First-principles data

We ran TM on the (100) surface of Mg5In in Amm2 (8.1 Å film) (remark: doubtful: it includes the strain energy of another functional's geometry) and found that its specific surface energy is 0.89 J/m^2. We ran GGA-PBEsol on monoclinic Sr2ScAgTe4 in P2/m, no. 10 and found that its calculated E_gap is 0.00 eV. When trigonal AlGeO3 in P-31m, no. 162 is calculated with HSE, the calculated minimum direct energy gap is 5.031 eV. When WTiC2 in Pmm2 is calculated with BEEF-vdW, the near-Fermi-level density of states (DOS, window half-width ≈ 0.4 eV) is 0.765 states/eV per atom. We ran HSE on V_Ge[0] (site 3 of 4) in rhombohedral ordered Si0.5Ge0.5 in R3, no. 146 (simulation box of 48 atoms) and found that its calculated max. energy gap near EF is 0.322 eV and its calculated electronic gap between occupied and empty levels is 0.000 eV. Measurements on Si0.5Ge0.5 (alloy, amorphous) find an optical gap of 1.43 eV (film, hydrogenated a-Si,Ge:H, about 50 at.% Ge, magnetron sputtered, Tauc plot). When In_Sn in orthorhombic Ag2CuSn in Pmmn, no. 59 (12.5% In doping) is calculated with r²SCAN, the near-Fermi-level density of states (DOS, window half-width ≈ 0.4 eV) is 0.263 states/eV per atom. We ran HSE on cubic Zr3Zn2O in P4132, no. 213 and found that its near-Fermi-level density of states (DOS, window half-width ≈ 0.4 eV) is 0.636 states/eV per atom. We ran HISS on V_Pt[0] in tetragonal Sc2Pt2In in P4/mbm, no. 127 (simulation box of 30 atoms) and found that its near-Fermi-level density of states (DOS, window half-width ≈ 0.4 eV) is 0.458 states/eV per atom. When Si_Al in tetragonal Co3PtAl4 in P4/mmm, no. 123 (1 out of 16) is calculated with HISS, the near-Fermi-level density of states (DOS, window half-width ≈ 0.4 eV) is 0.195 states/eV per atom. When tetragonal Ba4In2O in I41/amd, no. 141 is calculated with SevenNet-0 (machine-learned potential) (remark: doubtful: it relaxed to a cell whose proportions differ from the given one's by over 8%), the formation energy is -1.03 eV per atom. We ran r2SCAN+rVV10 on InAsO4 in I41/amd (remark: doubtful: it includes the strain energy of another functional's geometry) and found that its formation energy is -1.64 eV per atom. Measurements on InAsO4 (phase not stated) find a formation enthalpy of -1.69 eV/atom (298 K). We ran r2SCAN+D3(BJ) on V_Mo[0] (next to 3 S and 3 Se) in hexagonal WMo3S4Se4 in P-6m2, no. 187 (simulation box of 36 atoms) and found that its avg. 1NN radial relaxation around the defect (+ outward, − inward) is 0.017 Å and its greatest distance moved by any host atom is 0.149 Å. When NbTaW7 in Fmm2 is calculated with GGA-PBEsol, the near-Fermi-level density of states (DOS, window half-width ≈ 0.4 eV) is 0.409 states/eV per atom and the mixing enthalpy with respect to I4/mmm NbW8 and I4/mmm NbTa8 is -33.35 meV per atom. When V_S[0] (site 8 of 10) in trigonal TiSn3NbS10 in P3m1, no. 156 (simulation box of 45 atoms) is calculated with r2SCAN+D3(BJ), the avg. 1NN radial relaxation around the defect (+ outward, − inward) is 0.362 Å and the greatest distance moved by any host atom is 0.386 Å. We ran PET-OMAD-S (machine-learned potential) on Pb_Mg[0] (next to 4 S and 2 Se) in orthorhombic Mg2Pb4S5Se in Pmm2, no. 25 (24-atom cell, μi = μi(pure element)) and found that its formation energy is 1.78 eV. When trigonal cobalt aluminide in P3m1, no. 156 is calculated with HSE03, the calculated E_gap is 0.00 eV. In experiments on CoAl (Pm-3m), the band gap is 0 eV (metallic, no gap).